Calculated properties

Crystal & Case & Functional & Remark & (+/0) charge transition level below the CBM [eV] & (0/-) charge transition level below the CBM [eV] & (+/0) charge transition level above the VBM [eV] & (0/-) charge transition level above the VBM [eV] \\
\hline
N occupying the oxygen site in underdense a-InGaZnO4 (ρ = 4.75 g cm⁻³) & O site coordinated by one Ga (1.88 Å), one Zn (2.01 Å) and two In (2.26, 2.45 Å) in the pristine host & DFT-r2SCAN & a learned potential made the glass; not checked against measurements, and a related check on crystals missed; a single hole may be bound too weakly; one site in one model & 0.43 & 0.85 & 1.01 & 0.59 \\